[BEEF-vdW] Ba3P2 (P-3m1): lowest zone-center optical phonon frequency (negative if imaginary) = 67.25 1/cm
[PBEsol] Ga2GeO5 (Cmcm): lowest zone-center optical phonon frequency (negative if imaginary) = 101.3 1/cm, mean phonon thermal conductivity κ_ph at a temperature of 300 K = 4.996 W m-1 K-1, average lattice thermal conductivity of the isotopically pure crystal at 300 K = 5.011 W m-1 K-1
[HSE06] Sr2Mg3O5 (Immm), +1.6% [001] uniaxial strain: lowest zone-center optical phonon frequency (negative if imaginary) = -100.9 1/cm
[PBEsol] ordered Cd0.75Hg0.25S (R3m): lowest zone-center optical phonon frequency (negative if imaginary) = 24.91 1/cm
[PET-OMAD-S (machine-learned potential)] MgScGaO4 (Imma): lowest zone-center optical phonon frequency (negative if imaginary) = 148.2 1/cm, mean phonon thermal conductivity κ_ph at a temperature of 300 K = 25.37 W m-1 K-1, average lattice thermal conductivity of the isotopically pure crystal at 300 K = 25.64 W m-1 K-1
[HSE06] Sc2Mn2Ni3Ru (Fmmm): lowest zone-center optical phonon frequency (negative if imaginary) = 105.3 1/cm
[PBEsol] Cd3PBrI2 (Pm), -0.75% uniaxial strain along [010]: lowest zone-center optical phonon frequency (negative if imaginary) = 23.17 1/cm
[PBEsol] MgAl2GeN4 (I-42m): lowest zone-center optical phonon frequency (negative if imaginary) = 282.8 1/cm, average high-frequency dielectric constant = 4.875, polarization-averaged long-wavelength refractive index = 2.208, birefringence (n_e − n_o) = 0.052
[r2SCAN] gamma titanium monoaluminide, -2% [001] uniaxial strain: lowest zone-center optical phonon frequency (negative if imaginary) = 288.0 1/cm
[PET-MAD-S 1.6 (machine-learned potential)] Ta5NbN6 (Imm2): lowest zone-center optical phonon frequency (negative if imaginary) = 150.8 1/cm
[PBEsol] In2GaN3 (I-4m2): lowest zone-center optical phonon frequency (negative if imaginary) = 101.7 1/cm, mean phonon thermal conductivity κ_ph at a temperature of 300 K = 72.11 W m-1 K-1, κ_L (⊥ c, 300 K) = 80.26 W m-1 K-1, lattice thermal conductivity κ_L along c at 300 K = 55.82 W m-1 K-1, average lattice thermal conductivity of the isotopically pure crystal at 300 K = 74.46 W m-1 K-1
[PET-OMat-S (machine-learned potential)] PdRuGe (P63/mmc): lowest zone-center optical phonon frequency (negative if imaginary) = 22.39 1/cm